DFT results

Q: What does PBEsol give for RuTa3W2 (110) in No. 123 (d_slab = 6.8 Å)?
A: The work function is 4.80 eV.